Computed values

| formula | system | method | remark | result |
|---|---|---|---|---|
| a-SiO₂ (4.1 OH/nm²) | inhibitor layer of (tert-butyl)(dimethylamino)dimethylsilane (bound by SiMe2(tBu)(NMe2) + H* → SiC6H15* + C2H7N), 1.45 nm² cell | HSE06-D3(BJ)//r²SCAN+rVV10 | r2SCAN+rVV10 missed its lab check on layers' densities and losses; one patch of a glass that a learned potential made; the slab has a lower form | saturation coverage, until sites run out or further molecules gain over 0.6 eV less than the first 2.1 molecules per nm² |
| a-HfO₂ (6.7 OH/nm²) | inhibitor layer of ethanethiol (bound by EtSH + OH* → C2H5S* + H2O), 1.19 nm² cell | ωB97M-V//r²SCAN+rVV10 | r2SCAN+rVV10 missed its lab check on layers' densities and losses; one patch of a glass that a learned potential made | saturation coverage, until sites run out or further molecules gain over 0.5 eV less than the first 4.2 molecules per nm² |